Calculated properties

tetragonal CaMg4In15 (P4/mmm, no. 123) by DFT (r2SCAN) => real part of the dielectric function at 633 nm -37, ε_2 at 633 nm 16
hexagonal ScPdSn (P-62m, no. 189) by DFT (r2SCAN) => real part of the dielectric function at 633 nm 3.0, ε_2 at 633 nm 17